First-principles data

Compound	Symmetry	Case	Theory	Remark	Result	experiment
NiMnO2	R-3m	-	r²SCAN+U	-	bulk modulus 185 GPa	-
LiMgAu	F4̄3m, no. 216	(110) surface	r2SCAN meta-GGA	-	surface energy 0.64 J/m2	-
Ti₄WC₄N	Cmcm, no. 63	(203) surface	r2SCAN meta-GGA	-	surface energy 3.21 J/m2	-
Al₃BC	Pnma, no. 62	(100) surface	r2SCAN meta-GGA	may be polar	surface energy 1.89 J/m2	-
germanium(II) sulfide	P3̄c1, no. 165	-	HSE06 hybrid DFT	-	computed band gap 0.71 eV	GeS (orthorhombic, Pnma): band gap 1.65 eV (direct)
L21 Mn₂TiSi	-	(111) surface	r2SCAN meta-GGA	-	surface energy 2.17 J/m2	-
Hf₂HgB₃	P3̄m1, no. 164	-	r2SCAN meta-GGA	-	formation energy -0.83 eV/atom	-
SbSeCl	P3m1, no. 156	-	r2SCAN meta-GGA	-	electronic permittivity by r2SCAN 8.08	-